At the r2SCAN+rVV10 level, monoclinic HfZrO₄ (001) [ferroelectric hafnia (100)]/YN (100) shows a work per unit area to separate the interface into two free surfaces of 1.71 J m-2, a d_min (film–substrate) of 2.23 Å and an interface dipole potential of 2.47 eV.

At the r2SCAN+rVV10 level, Pt (100)/PbS (100), coincidence cell 3 (remark: this method failed a lab check: work of separation) shows a work per unit area to separate the interface into two free surfaces of 1.98 J m-2.

At the r2SCAN+rVV10 level, ZnO (101̄0)/LiCl (100) shows a work per unit area to separate the interface into two free surfaces of 0.625 J m-2, a d_min (film–substrate) of 1.90 Å and an interface dipole potential of 0.0733 eV.

According to r2SCAN+rVV10, Ge (110)/BaZnO₂ (011̄2) has a work per unit area to separate the interface into two free surfaces of 1.49 J m-2, a d_min (film–substrate) of 1.83 Å and an interface dipole potential of 1.98 eV.

According to r2SCAN+rVV10, YPt₃ (110)/Ni (110) has a work per unit area to separate the interface into two free surfaces of 4.19 J m-2, a d_min (film–substrate) of 2.39 Å and a work function of YPt₃ minus that of Ni of 0.443 eV.

At the r2SCAN+rVV10 level, MoP (101̄1)/Ru (101̄1), coincidence cell 3 shows a work per unit area to separate the interface into two free surfaces of 4.90 J m-2, a d_min (film–substrate) of 2.36 Å and a work function of MoP minus that of Ru of -0.799 eV.

According to r2SCAN+rVV10, RhSi (110)/RbIO₃ (112̄0) (remark: this method failed a lab check: work of separation) has a work per unit area to separate the interface into two free surfaces of 0.861 J m-2.

According to r2SCAN+rVV10, Al (111)/Fe₃Al₂Si₄ (010) has a work per unit area to separate the interface into two free surfaces of 2.37 J m-2, a d_min (film–substrate) of 2.39 Å and a work function of Al minus that of Fe₃Al₂Si₄ of 0.0179 eV.

According to r2SCAN+rVV10, tetragonal GeO₂ (110)/AuBr (001), coincidence cell 2 has a work per unit area to separate the interface into two free surfaces of 0.242 J m-2, a d_min (film–substrate) of 3.22 Å and an interface dipole potential of 0.229 eV.

At the r2SCAN+rVV10 level, Cu₃TaS₄ (110)/GaAs (110) shows a work per unit area to separate the interface into two free surfaces of 0.804 J m-2, a d_min (film–substrate) of 2.30 Å and an interface dipole potential of -0.320 eV.

According to r2SCAN+rVV10, ScSb (100)/Ni₃Se₂ (101̄1), coincidence cell 2 has a work per unit area to separate the interface into two free surfaces of 0.847 J m-2, a d_min (film–substrate) of 2.53 Å and a work function of ScSb minus that of Ni₃Se₂ of -0.350 eV.

According to r2SCAN+rVV10, R32 Ni3S2(10-11) on Pm-3m LaPd3(100) has a work per unit area to separate the interface into two free surfaces of 2.38 J m-2, a d_min (film–substrate) of 2.62 Å and a work function of Ni₃S₂ minus that of LaPd₃ of 1.65 eV.

According to r2SCAN+rVV10, Sr₄As₂O (001)/BaSnO₃ (100) has a work per unit area to separate the interface into two free surfaces of 1.79 J m-2, a d_min (film–substrate) of 2.52 Å and an interface dipole potential of -0.487 eV.

At the r2SCAN+rVV10 level, cubic La (111)/Zr (0001) shows a work per unit area to separate the interface into two free surfaces of 2.47 J m-2, a d_min (film–substrate) of 3.09 Å and a work function of La minus that of Zr of -1.00 eV.

At the r2SCAN+rVV10 level, SiGe (110)/HoAuSn (110), coincidence cell 2 shows a work per unit area to separate the interface into two free surfaces of 1.99 J m-2, a d_min (film–substrate) of 2.44 Å and an interface dipole potential of 0.780 eV.

At the r2SCAN+rVV10 level, Nb₂GaC (0001)/Ru (0001) shows a work per unit area to separate the interface into two free surfaces of 5.82 J m-2, a d_min (film–substrate) of 2.54 Å and a work function of Nb₂GaC minus that of Ru of -0.345 eV.

According to r2SCAN+rVV10, the Cu (001)–N-ended Ta₂N (1̄21̄1) interface has a reversible work per unit area to separate the interface into two free surfaces of 2.85 J m-2, an effective work of adhesion min(W_sep, 2γ_metal) of 2.85 J m-2, a contact angle of 65.6 degrees and an interlayer distance at the interface of 1.38 Å.

At the r2SCAN+rVV10 level, P4/nmm CaHCl(001) on I4/mmm La2O2Te(102) shows a work per unit area to separate the interface into two free surfaces of 0.223 J m-2, a d_min (film–substrate) of 3.21 Å and an interface dipole potential of 0.0321 eV.

According to r2SCAN+rVV10, V₂AlC (0001)/cubic CdS (111)A (remark: this method failed a lab check: work of separation) has a work per unit area to separate the interface into two free surfaces of 2.90 J m-2.

At the r2SCAN+rVV10 level, tetragonal HfO₂ (101)/PrCuS₂ (001) shows a work per unit area to separate the interface into two free surfaces of 1.05 J m-2, a d_min (film–substrate) of 2.30 Å and an interface dipole potential of 0.124 eV.

At the r2SCAN+rVV10 level, Sr₃P₄ (010)/TiO₂ (100) (P4₂/mnm) shows a work per unit area to separate the interface into two free surfaces of 0.768 J m-2, a d_min (film–substrate) of 2.37 Å and an interface dipole potential of -1.99 eV.

At the r2SCAN+rVV10 level, hexagonal C (0001)/NaErS₂ (0001) (remark: this method failed a lab check: work of separation) shows a work per unit area to separate the interface into two free surfaces of 0.311 J m-2.

At the r2SCAN+rVV10 level, Ga(010) on Y2O3(110) (bixbyite structure) (remark: this method failed a lab check: a work of adhesion's change between two substrates) shows a reversible work per unit area to separate the interface into two free surfaces of 1.00 J m-2, an effective work of adhesion min(W_sep, 2γ_metal) of 0.999 J m-2 and a contact angle of 104 degrees.

At the r2SCAN+rVV10 level, orthorhombic BiVO₄ (001)/AgCoO₂ (0001) shows a work per unit area to separate the interface into two free surfaces of 0.811 J m-2, a d_min (film–substrate) of 2.08 Å and an interface dipole potential of 0.660 eV.

According to r2SCAN+rVV10, FeSn (101̄0)/Cu (111), coincidence cell 2 has a work per unit area to separate the interface into two free surfaces of 2.42 J m-2, a d_min (film–substrate) of 2.53 Å and a work function of FeSn minus that of Cu of -0.546 eV.

At the r2SCAN+rVV10 level, Cmcm ZrSi2(021) on R-3m SrSn2As2(0001) shows a work per unit area to separate the interface into two free surfaces of 0.893 J m-2, a d_min (film–substrate) of 2.67 Å and a work function of ZrSi₂ minus that of SrSn₂As₂ of 1.13 eV.

According to r2SCAN+rVV10, LiZnP (110)/ThO₂ (110), coincidence cell 2 has a work per unit area to separate the interface into two free surfaces of 1.06 J m-2, a d_min (film–substrate) of 1.84 Å and an interface dipole potential of 1.94 eV.

According to r2SCAN+rVV10, Fm-3m Fe3Si(111) on Cmc21 Rb2Se3(110) (remark: this method failed a lab check: work of separation) has a work per unit area to separate the interface into two free surfaces of 1.65 J m-2.

According to r2SCAN+rVV10, Bi₂GeO₅ (110)/TlCl (100), coincidence cell 2 has a work per unit area to separate the interface into two free surfaces of 0.494 J m-2, a d_min (film–substrate) of 2.58 Å and an interface dipole potential of -0.161 eV.

At the r2SCAN+rVV10 level, Pnnm NiSb2(110) on Pmc21 InGaN2(010) [wurtzite (10-10)] (remark: this method failed a lab check: work of separation) shows a work per unit area to separate the interface into two free surfaces of 1.69 J m-2.

According to r2SCAN+rVV10, B₆P (011̄2)/Ba₂TiO₄ (010) has a work per unit area to separate the interface into two free surfaces of 1.03 J m-2, a d_min (film–substrate) of 1.40 Å and an interface dipole potential of 2.18 eV.

At the r2SCAN+rVV10 level, BaF₂ (111)/Cs₂PtCl₆ (111) shows a work per unit area to separate the interface into two free surfaces of 0.267 J m-2, a d_min (film–substrate) of 2.82 Å and an interface dipole potential of 0.604 eV.